DFT results

| Formula | System | Functional | Remark | Result |
|---|---|---|---|---|
| AlCpI adsorbed on Al-terminated Ni2Al3(10-11) | - | rev-vdW-DF2 | - | shortest Al(adsorbate)–Al(surface) bond length 2.63 Å; d_min(C–Al), adsorbate C to surface Al 2.05 Å; d_min(I–Al), adsorbate I to surface Al 2.81 Å; d_max(C-C) within the adsorbate 1.55 Å; r(Al–C) within the adsorbate 1.99 Å; r(Al–I) within the adsorbate 2.80 Å |
| AlClI on η2-CuAl(001), Al/Cu termination, axes chosen so that b < c < a | - | rev-vdW-DF2 | - | shortest Al(adsorbate)–Al(surface) bond length 2.50 Å; d_min(Al–Cu), adsorbate Al to surface Cu 2.62 Å; d_min(Cl–Al), adsorbate Cl to surface Al 2.46 Å; d_min(I–Al), adsorbate I to surface Al 2.92 Å; r(Al–Cl) within the adsorbate 2.27 Å; r(Al–I) within the adsorbate 2.63 Å |
| AlH3(N(CH3)3) adsorbed on Al-terminated γ-TiAl(110) precovered with 7.3 Br per nm² | A = 1.37 nm² | rev-vdW-DF2 | the surface itself rearranges; the layer rearranges into a lower form than its reference; an adsorbed state may be short-lived; it may split as it lands; the layer has a lower arrangement that the search missed; may include a further rebuilding of the surface | shortest Al(adsorbate)–Al(surface) bond length 2.88 Å; d_min(H–Al), adsorbate H to surface Al 1.74 Å; r(Al–N) within the adsorbate 2.07 Å; r(C–N) within the adsorbate 1.49 Å; longest Al-H bond length in the adsorbate 1.74 Å |
| Al(CH₃CH(CH₂)CH₃)2Cl(ads) on NiAl(100) (Al termination) | - | rev-vdW-DF2 | - | shortest Al(adsorbate)–Al(surface) bond length 2.63 Å; d_min(Cl–Al), adsorbate Cl to surface Al 2.30 Å; r(Al–C) within the adsorbate 2.00 Å; d_max(C-C) within the adsorbate 1.53 Å; r(C–H) within the adsorbate 1.15 Å; r(Al–Cl) within the adsorbate 2.44 Å |
| adsorbed AlH(CH₃)₂ on the Al-terminated (110) surface of Al₃Ta at a preadsorbed Al coverage of 17.2 atoms nm⁻² | A = 1.4 nm² | rev-vdW-DF2 | - | shortest Al(adsorbate)–Al(surface) bond length 2.70 Å; d_min(H–Al), adsorbate H to surface Al 1.75 Å; longest Al-C bond length in the adsorbate 1.98 Å; r(Al–H) within the adsorbate 1.75 Å |